Calculated properties

According to PBEsol, CoNi2Cu2 [R3m] (-1.5% biaxial strain in the (0001) plane, other dimensions held) has a computed band gap of 0.00 eV.

According to PBEsol, zirconium germanate [No. 65] (ε = +3% along [100], all other strain components zero) has a strain energy of 12.05 meV/atom and an axial stress under uniaxial loading (tensile positive) of 11.61 GPa.

According to PBE, Dy6Co2Ga [No. 71] has an average volume per atom of 24.1 Å^3/atom.

At the HSE06 level, a sheet of molybdenum trioxide (in-plane strain: +0.75%, biaxial) shows a computed direct gap E_g,dir of 4.005 eV.

At the EAM (force field) level, ordered W0.5Mo0.5 [No. 65] (biaxial ε_∥ = +4.5%, (010) plane) (remark: without LO-TO splitting) shows a highest optical phonon frequency at Γ of 240 1/cm.

At the HSE03 level, a sheet of SnNiBr4 shows a highest spin moment of any atom of 1.598 μB.

According to SevenNet-0+D3(BJ) (machine-learned potential), Sc2InGaO6 [No. 187] has a formation energy from the elements of -2.65 eV/atom.

At the LDA level, a sheet of La2GeBr2 (+2.4% biaxial strain in its plane) shows an electron affinity (EA) of 4.35 eV.

According to RPBE, Cd4Zn2S3Se3 [No. 164] (remark: doubtful: it includes the strain energy of another functional's geometry) has a formation energy from the elements of -0.44 eV/atom.

At the LDA level, L12 TiPd3 shows a VRH Poisson's ratio of 0.297, a polycrystalline longitudinal elastic wave velocity v_l of 5.869 km s⁻¹, a polycrystalline shear wave velocity of 3.153 km s⁻¹ and a Debye temperature from elastic constants of 433.7 K.

According to r²SCAN, Zr4Hf3N7 [No. 12] has a density of states within about 0.4 eV of the Fermi energy of 0.286 states/eV per atom.

At the PBEsol level, Hf3Ge2SiN8 [No. 6] (remark: doubtful) shows a harmonic average of the effective mass of holes over crystal directions of 1.434 m0.

At the MACE-MPA-0 (machine-learned potential) level, tetragonal CuMnAs [P4/nmm] (-3% biaxial strain in the (001) plane) shows a strain energy of 6.537 meV/atom and a mean in-plane stress σ_∥ (positive = tensile) of -2.648 GPa.

At the LDA level, ordered Zr0.25Ti0.75N [No. 12] (remark: doubtful: it includes the strain energy of another functional's geometry) shows a formation energy from the elements of -2.13 eV/atom.

At the WC level, tellurium-I shows a computed direct gap E_g,dir of 0.168 eV. Measurements on it find a band gap of 0.33 eV (0 K).

At the PBE level, NaPd4Sb2 [R-3m] shows a density of states within about 0.2 eV of the Fermi energy of 0.508 states/eV per atom.